{"formula": "YSc4N5", "sg": "I4/m", "xc": "r2SCAN", "calculated density [g/cm3]": 4.634, "⟨dNN⟩ [Å]": 2.230, "unit cell dimension a [Å]": 7.258, "cell parameter along the c axis [Å]": 4.609, "mean bond length between the Y site and its 6 nearest neighbours [Å]": 2.344}
{"formula": "Mg2Pd3Si", "sg": "R-3m", "xc": "r2SCAN", "calculated density [g/cm3]": 6.862, "⟨dNN⟩ [Å]": 2.563, "unit cell dimension a [Å]": 5.428, "cell parameter along the c axis [Å]": 11.27, "mean bond length between the Pd site and its 12 nearest neighbours [Å]": 2.802}